Formula & Case & Method & Remark & Result \\
\hline
aqueous reaction H2O2 + H16GeSi9 (SMILES [SiH2]1[SiH]2[SiH2][SiH]3[SiH2][SiH]1[SiH2][SiH]([SiH2]2)[GeH2]3) → H2O + H16GeOSi9 (SMILES [O]1[GeH2][SiH]2[SiH2][SiH]3[SiH2][SiH]1[SiH2][SiH]([SiH2]3)[SiH2]2) & 1 M undissociated species in pure water, implicit solvent only & PBE0-D3(BJ)/SMD//B3LYP-D4 & checked against only a few measurements & ΔG of reaction (25 °C) -371.4 kJ mol⁻¹ \\
the aqueous reaction CH3C(O)OOH + Ge(OH)(GeH3)2(SiH3) → CH3COOH + Ge(OH)(GeH3)2(OSiH3) & undissociated molecules at 1 mol/L in pure water, no explicit solvent & LC-ωPBE-D3(BJ)/SMD//B3LYP-D4 & checked against only a few measurements & ΔG of reaction (25 °C) -441.3 kJ mol⁻¹ \\
aqueous-phase reaction between HF and Ga(OH)2(SbH2)(H2O) forming GaF(OH)2(H2O) and SbH3 & 1 M undissociated species in pure water, implicit solvent only & ωB97M-V/SMD//B3LYP-D4 & checked against only a few measurements; the continuum hydrates HF too weakly & ΔG of reaction (25 °C) -41.0 kJ mol⁻¹; reaction electronic energy -28.6 kJ mol⁻¹ \\
HF + Ga(OH)2(NHGa(OH)2(H2O))(H2O) = Ga(OH)2(NH2)(H2O) + GaF(OH)2(H2O) (aqueous, left to right) & 1 M undissociated species in pure water, implicit solvent only & DLPNO-CCSD(T)/CBS//B3LYP-D4 plus ωB97M-V/SMD solvation & checked against only a few measurements; the continuum hydrates HF too weakly & ΔG of reaction (25 °C) -53.6 kJ mol⁻¹ \\
aqueous reaction H3PO4 + Ti(NH2)3(NHTi(NH2)3) → Ti(NH2)4 + Ti(NH2)3(OP(O)(OH)2) & 1 M undissociated species in pure water, implicit solvent only & r²SCAN-D4/SMD//B3LYP-D4 & checked against only a few measurements & ΔG of reaction (25 °C) -115.4 kJ mol⁻¹ \\
the aqueous reaction NH2OH + SiH(SiH3)3 → SiH(ONH2)(SiH3)2 + SiH4 & undissociated molecules at 1 mol/L in pure water, no explicit solvent & r²SCAN-D4/SMD//B3LYP-D4 & checked against only a few measurements & ΔG of reaction (25 °C) -45.4 kJ mol⁻¹ \\
reaction between CH3COOH and Si(NH2)3(NHSiH3) in aqueous solution giving Si(NH2)3(OC(O)(CH3)) and SiH3(NH2) & 1 M undissociated species in pure water, implicit solvent only & LC-ωPBE-D3(BJ)/SMD//B3LYP-D4 & checked against only a few measurements & ΔG of reaction (25 °C) -24.1 kJ mol⁻¹ \\
aqueous-phase reaction between H2O2 and Ti(OH)3(NH2) forming NH3 and Ti(OH)3(OOH) & 1 M undissociated species in pure water, implicit solvent only & ωB97M-V/SMD//B3LYP-D4 & checked against only a few measurements & ΔG of reaction (25 °C) -15.9 kJ mol⁻¹; reaction electronic energy -8.0 kJ mol⁻¹ \\
aqueous-phase reaction between HCl and SiF(NHSiH3)3 forming SiFCl(NHSiH3)2 and SiH3(NH2) & 1 M undissociated species in pure water, implicit solvent only & ωB97M-V/SMD//B3LYP-D4 & checked against only a few measurements & ΔG of reaction (25 °C) -22.7 kJ mol⁻¹; reaction electronic energy -19.7 kJ mol⁻¹ \\
aqueous-phase reaction between SiH(NH2)3 and H2O2 forming Si(OH)(NH2)3 and H2O & 1 M undissociated species in pure water, implicit solvent only & LC-ωPBE-D3(BJ)/SMD//B3LYP-D4 & checked against only a few measurements & ΔG of reaction (25 °C) -447.8 kJ mol⁻¹ \\
the aqueous reaction HF + SiCl(OH)(OSiH3)2 → HCl + SiF(OH)(OSiH3)2 & undissociated molecules at 1 mol/L in pure water, no explicit solvent & r²SCAN-D4/SMD//B3LYP-D4 & checked against only a few measurements; the continuum hydrates HF too weakly & ΔG of reaction (25 °C) -46.3 kJ mol⁻¹ \\
aqueous-phase reaction between H2O2 and Ge(SiH3)2(OSiH3)2 forming H2O and Ge(SiH3)(OSiH3)3 & 1 M undissociated species in pure water, implicit solvent only & ωB97M-V/SMD//B3LYP-D4 & checked against only a few measurements & ΔG of reaction (25 °C) -456.5 kJ mol⁻¹; reaction electronic energy -473.7 kJ mol⁻¹ \\
aqueous-phase reaction between HF and SiH(SiH3)3 forming SiF(SiH3)3 and H2 & 1 M undissociated species in pure water, implicit solvent only & ωB97M-V/SMD//B3LYP-D4 & checked against only a few measurements; the continuum hydrates HF too weakly & ΔG of reaction (25 °C) -65.8 kJ mol⁻¹; reaction electronic energy -60.6 kJ mol⁻¹ \\
aqueous reaction Si(OH)2(OSiH3)(C(CH3)3) + HF → SiF(OH)2(C(CH3)3) + SiH3(OH) & 1 M undissociated species in pure water, implicit solvent only & LC-ωPBE-D3(BJ)/SMD//B3LYP-D4 & checked against only a few measurements; the continuum hydrates HF too weakly & ΔG of reaction (25 °C) -30.1 kJ mol⁻¹ \\
the aqueous reaction HCl + [Al(OH)3(NH2)]⁻ → NH3 + [AlCl(OH)3]⁻ & undissociated molecules at 1 mol/L in pure water, no explicit solvent & r²SCAN-D4/SMD//B3LYP-D4 & checked against only a few measurements & ΔG of reaction (25 °C) -128.2 kJ mol⁻¹ \\
aqueous-phase reaction between HF and SiF(OH)3 forming H2O and SiF2(OH)2 & 1 M undissociated species in pure water, implicit solvent only & DLPNO-CCSD(T)/CBS//B3LYP-D4 plus ωB97M-V/SMD solvation & checked against only a few measurements; the continuum hydrates HF too weakly & ΔG of reaction (25 °C) -30.2 kJ mol⁻¹ \\